First-principles data

PET-OMAD-S (machine-learned potential) gives cubic Mg3Cu3As4 in P-43m, cubic an enthalpy of formation of -0.13 eV/atom. GFN1-xTB (tight binding) predicts that monoclinic Ga2AlP3 in Cc, monoclinic (uniaxially strained by +0.75% along [001]) has a V/N of 22.2 Å^3/atom.